| Compound | Symmetry | Theory | Result |
|---|---|---|---|
| SrRh2Ga3 | P6/mmm, #191 | r2SCAN | formation energy -0.63 eV per atom |
| Sc16CrAl47 | I4/mmm, #139 | r2SCAN | K_0 94 GPa |